When an O atom (bonded to 1 In and 2 Ga at 1.86 to 2.12 Å) in amorphous InGaZnO4 of low density (5.24 g/cm³) (defect-free, quenched sample 5) is calculated with r2SCAN with semicore states (remark: such values missed their lab check; a learned potential made the glass), the ¹⁷O quadrupole coupling constant (C_Q) is 5.44 MHz.